First-principles data

compound; space group; system; functional; remark; result
gaseous Co(CO)2(NO)(CNMe); -; name: dicarbonyl(methyl isocyanide)(nitrosyl)cobalt; ωB97M-V//ωB97X-D3(BJ); spin-contaminated; root-mean-square radius of the extra electron's orbital in the relaxed anion 1.7 Å
C40 tantalum disilicide; P6₂22, No. 180; -; LAK; not checked against measurements; "Fermi surface area summed over both spins 15.6 Å⁻²; mean Fermi velocity 5.60 ×10⁵ m/s; density of states at the Fermi level 0.297 states/(eV atom)"
Mo substituting for Sc at the Σ5 (310)[001] symmetric tilt grain boundary in L12 Al3Sc; -; substituting on the most open Sc site, one solute atom per 1.06 nm²; DFT-r2SCAN; not checked against measurements; segregation energy from a substitutional site in bulk Al3Sc (negative if bound) 0.47 eV
alpha-alumina; R-3c, No. 167; (F(O) + Ga(Al)) complex, charge -1, atom: F with 3 Al at 1.77 to 2.05 Å, 1 O at 2.21 Å and 1 Ga at 2.31 Å, part of the defect; HSE06 ΔSCF on r²SCAN geometries; such values missed their lab check, which had only other elements; core-level F 1s binding-energy shift (relative to F on O's site at charge +1) -1.98 eV
clean Mo(110) surface; -; "reaction Hhfac → hfac* + H* (by O-H scission; Hhfac = hexafluoroacetylacetone (enol)), 1.12 nm² cell, gas at 10 Pa"; transition-state theory on r²SCAN+rVV10; "this method missed its lab check on sticking probabilities; a lower path may exist; with estimated vibrations"; "log10 of the net rate per site in s⁻¹, ignoring competing reactions (150 °C) 3.7; log10 of the net rate per site in s⁻¹, ignoring competing reactions (250 °C) 4.2; log10 of the net rate per site in s⁻¹, ignoring competing reactions (350 °C) 4.2; log10 of the net rate per site in s⁻¹, ignoring competing reactions (450 °C) 4.1"
am-InGaZnO₄ with a surface OH concentration of 6.9 per nm²; -; "C atom (bonded to 3 F and C; one of 2 alike) of intact adsorbed hexafluoroacetylacetone (enol), coverage 0.86 per nm²"; r²SCAN on r²SCAN+rVV10 geometries; "one small patch, and a learned potential made the glass; the surface is metastable, as it has a lower form; at best metastable, as a reacted form is lower; a bond of the surface opens"; "Bader charge of C (ground state) 1.84 e; Bader charge of C (with the core hole, counting its charge) 0.91 e; adsorbate's gain of Bader electrons with the core hole (which overstates the charge transfer) 0.18"
gaseous Si(NSi2H6); -; name: (disilylamido)silicon; r²SCAN-D4//ωB97X-D3(BJ); not checked against measurements; "vertical ionization energy 6.87 eV; adiabatic ionization energy 6.49 eV; vertical electron affinity 0.76 eV; adiabatic electron affinity 1.08 eV; anion vertical detachment energy 1.34 eV"
elementary step NH₂* + O* → NH* + OH* on Ir(111); -; -; optB88-vdW//rev-vdW-DF2; the same calculation in rev-vdW-DF2 missed its lab check; activation barrier from the separately adsorbed reactants 1.10 eV